Crystal	Case	Theory	Remark	Isotropic ¹¹⁹Sn hyperfine coupling constant A_iso [MHz]	A_dip(¹¹⁹Sn) (A∥ = A_iso + 2A_dip) [MHz]
rutile tin dioxide	substitutional mercury impurity at the tin site (Hg_Sn), charge +1, spin 1/2, about C2h symmetry, nucleus: Sn with 6 O at 2.05 to 2.11 Å, 3.65 Å from the atom with the most spin, mean of 4 alike	PBEsol on HSE06 geometries	the isotropic part lacks core polarization	7.37	-0.81